Simulation summary

## B20 NiSi (P213), Nb substituting for Si, 1 in 16
GGA-PBEsol results
near-Fermi-level density of states (DOS, window half-width ≈ 0.4 eV): 0.432 states/eV per atom